Relaxed structures from a DFT study of BHCl adsorbed on Rh(100)

They can include metastable forms and reference structures, such as a clean host or a free molecule. Learned potentials proposed many of the starting structures, and made any amorphous part.

A slab (BClHRh80), relaxed in rev-vdW-DF2 with the first 48 atoms held:
83
Lattice="10.7803 0 0 0 10.7803 0 0 0 22.5" pbc="T T F"
Rh 0 0 6
Rh 2.695 0 6
Rh 5.39 0 6
Rh 8.085 0 6
Rh 0 2.695 6
Rh 2.695 2.695 6
Rh 5.39 2.695 6
Rh 8.085 2.695 6
Rh 0 5.39 6
Rh 2.695 5.39 6
Rh 5.39 5.39 6
Rh 8.085 5.39 6
Rh 0 8.085 6
Rh 2.695 8.085 6
Rh 5.39 8.085 6
Rh 8.085 8.085 6
Rh 1.347 1.347 7.906
Rh 4.043 1.347 7.906
Rh 6.738 1.347 7.906
Rh 9.433 1.347 7.906
Rh 1.347 4.043 7.906
Rh 4.043 4.043 7.906
Rh 6.738 4.043 7.906
Rh 9.433 4.043 7.906
Rh 1.347 6.738 7.906
Rh 4.043 6.738 7.906
Rh 6.738 6.738 7.906
Rh 9.433 6.738 7.906
Rh 1.347 9.433 7.906
Rh 4.043 9.433 7.906
Rh 6.738 9.433 7.906
Rh 9.433 9.433 7.906
Rh 0 0 9.811
Rh 2.695 0 9.811
Rh 5.39 0 9.811
Rh 8.085 0 9.811
Rh 0 2.695 9.811
Rh 2.695 2.695 9.811
Rh 5.39 2.695 9.811
Rh 8.085 2.695 9.811
Rh 0 5.39 9.811
Rh 2.695 5.39 9.811
Rh 5.39 5.39 9.811
Rh 8.085 5.39 9.811
Rh 0 8.085 9.811
Rh 2.695 8.085 9.811
Rh 5.39 8.085 9.811
Rh 8.085 8.085 9.811
Rh 1.347 1.349 11.728
Rh 4.055 1.338 11.742
Rh 9.421 1.338 11.742
Rh 6.738 1.354 11.743
Rh 1.347 4.043 11.728
Rh 4.043 4.042 11.73
Rh 9.433 4.042 11.73
Rh 6.738 4.051 11.732
Rh 1.347 6.742 11.738
Rh 4.03 6.729 11.719
Rh 6.738 6.744 11.738
Rh 9.445 6.729 11.719
Rh 1.347 9.428 11.735
Rh 4.04 9.435 11.732
Rh 6.738 9.443 11.743
Rh 9.435 9.435 11.732
Rh 0.019 -0.001 13.553
Rh 2.676 -0.001 13.553
Rh 5.325 0.018 13.616
Rh 8.15 0.018 13.616
Rh 0.001 2.697 13.555
Rh 2.694 2.697 13.555
Rh 5.386 2.717 13.552
Rh 8.089 2.717 13.552
Rh 2.696 5.391 13.554
Rh 5.383 5.395 13.553
Rh 8.092 5.395 13.553
Rh 10.779 5.391 13.554
Rh 2.704 8.081 13.557
Rh 5.417 8.098 13.607
Rh 8.058 8.098 13.607
Rh 10.771 8.081 13.557
B 6.738 8.487 15.18
Cl 6.738 10.431 15.593
H 6.738 7.914 16.24

A slab (BClHRh80), relaxed in rev-vdW-DF2 with the first 48 atoms held:
83
Lattice="10.7803 0 0 0 10.7803 0 0 0 22.5" pbc="T T F"
Rh 0 0 6
Rh 2.695 0 6
Rh 5.39 0 6
Rh 8.085 0 6
Rh 0 2.695 6
Rh 2.695 2.695 6
Rh 5.39 2.695 6
Rh 8.085 2.695 6
Rh 0 5.39 6
Rh 2.695 5.39 6
Rh 5.39 5.39 6
Rh 8.085 5.39 6
Rh 0 8.085 6
Rh 2.695 8.085 6
Rh 5.39 8.085 6
Rh 8.085 8.085 6
Rh 1.347 1.347 7.906
Rh 4.043 1.347 7.906
Rh 6.738 1.347 7.906
Rh 9.433 1.347 7.906
Rh 1.347 4.043 7.906
Rh 4.043 4.043 7.906
Rh 6.738 4.043 7.906
Rh 9.433 4.043 7.906
Rh 1.347 6.738 7.906
Rh 4.043 6.738 7.906
Rh 6.738 6.738 7.906
Rh 9.433 6.738 7.906
Rh 1.347 9.433 7.906
Rh 4.043 9.433 7.906
Rh 6.738 9.433 7.906
Rh 9.433 9.433 7.906
Rh 0 0 9.811
Rh 2.695 0 9.811
Rh 5.39 0 9.811
Rh 8.085 0 9.811
Rh 0 2.695 9.811
Rh 2.695 2.695 9.811
Rh 5.39 2.695 9.811
Rh 8.085 2.695 9.811
Rh 0 5.39 9.811
Rh 2.695 5.39 9.811
Rh 5.39 5.39 9.811
Rh 8.085 5.39 9.811
Rh 0 8.085 9.811
Rh 2.695 8.085 9.811
Rh 5.39 8.085 9.811
Rh 8.085 8.085 9.811
Rh 4.043 1.345 11.735
Rh 9.431 1.346 11.738
Rh 1.355 1.356 11.716
Rh 6.731 1.356 11.72
Rh 1.343 4.045 11.735
Rh 4.044 4.044 11.729
Rh 6.738 4.043 11.737
Rh 9.434 4.04 11.743
Rh 1.356 6.731 11.715
Rh 4.042 6.741 11.733
Rh 6.729 6.731 11.721
Rh 9.434 6.739 11.738
Rh 1.345 9.432 11.735
Rh 4.045 9.432 11.742
Rh 6.739 9.433 11.737
Rh 9.435 9.433 11.722
Rh 2.689 0.004 13.552
Rh 5.398 0.005 13.553
Rh 0.004 2.687 13.553
Rh 2.692 2.693 13.553
Rh 5.393 2.691 13.554
Rh 8.081 2.688 13.553
Rh 0.014 5.393 13.554
Rh 2.692 5.393 13.552
Rh 5.38 5.388 13.553
Rh 8.08 5.394 13.575
Rh 0 8.098 13.604
Rh 2.687 8.082 13.552
Rh 5.386 8.086 13.554
Rh 8.092 8.096 13.631
Rh 8.094 10.772 13.603
Rh 10.775 10.777 13.603
H 8.075 6.719 14.733
B 9.432 9.437 14.688
Cl 9.504 9.525 16.462

A slab (BClHRh80), relaxed in rev-vdW-DF2 with the first 48 atoms held:
83
Lattice="10.7803 0 0 0 10.7803 0 0 0 22.5" pbc="T T F"
Rh 0 0 6
Rh 2.695 0 6
Rh 5.39 0 6
Rh 8.085 0 6
Rh 0 2.695 6
Rh 2.695 2.695 6
Rh 5.39 2.695 6
Rh 8.085 2.695 6
Rh 0 5.39 6
Rh 2.695 5.39 6
Rh 5.39 5.39 6
Rh 8.085 5.39 6
Rh 0 8.085 6
Rh 2.695 8.085 6
Rh 5.39 8.085 6
Rh 8.085 8.085 6
Rh 1.347 1.347 7.906
Rh 4.043 1.347 7.906
Rh 6.738 1.347 7.906
Rh 9.433 1.347 7.906
Rh 1.347 4.043 7.906
Rh 4.043 4.043 7.906
Rh 6.738 4.043 7.906
Rh 9.433 4.043 7.906
Rh 1.347 6.738 7.906
Rh 4.043 6.738 7.906
Rh 6.738 6.738 7.906
Rh 9.433 6.738 7.906
Rh 1.347 9.433 7.906
Rh 4.043 9.433 7.906
Rh 6.738 9.433 7.906
Rh 9.433 9.433 7.906
Rh 0 0 9.811
Rh 2.695 0 9.811
Rh 5.39 0 9.811
Rh 8.085 0 9.811
Rh 0 2.695 9.811
Rh 2.695 2.695 9.811
Rh 5.39 2.695 9.811
Rh 8.085 2.695 9.811
Rh 0 5.39 9.811
Rh 2.695 5.39 9.811
Rh 5.39 5.39 9.811
Rh 8.085 5.39 9.811
Rh 0 8.085 9.811
Rh 2.695 8.085 9.811
Rh 5.39 8.085 9.811
Rh 8.085 8.085 9.811
Rh 1.35 1.349 11.736
Rh 4.043 1.346 11.719
Rh 6.736 1.349 11.736
Rh 9.433 1.347 11.742
Rh 1.339 4.048 11.718
Rh 4.043 4.041 11.736
Rh 6.747 4.048 11.718
Rh 9.433 4.041 11.738
Rh 1.349 6.738 11.736
Rh 4.043 6.739 11.743
Rh 6.736 6.738 11.736
Rh 9.433 6.736 11.731
Rh 1.341 9.422 11.717
Rh 4.043 9.435 11.733
Rh 6.745 9.422 11.717
Rh 9.433 9.435 11.735
Rh 2.701 0.004 13.601
Rh 5.384 0.004 13.601
Rh 0.006 2.699 13.554
Rh 2.7 2.679 13.604
Rh 5.386 2.679 13.604
Rh 8.079 2.699 13.554
Rh 0.002 5.387 13.553
Rh 2.689 5.384 13.578
Rh 5.396 5.384 13.577
Rh 8.083 5.387 13.553
Rh 0.001 8.087 13.554
Rh 2.687 8.102 13.553
Rh 5.398 8.101 13.553
Rh 8.084 8.087 13.553
Rh 0.008 10.776 13.552
Rh 8.077 10.776 13.552
B 4.043 1.341 14.674
H 4.042 5.361 14.707
Cl 4.043 1.337 16.453
